r2SCAN run on orthorhombic CoNiP in Pnma finished: interband part of Im ε(ω) at a photon energy of 3 eV = 13, interband part of Im ε(ω) at a photon energy of 5 eV = 7.4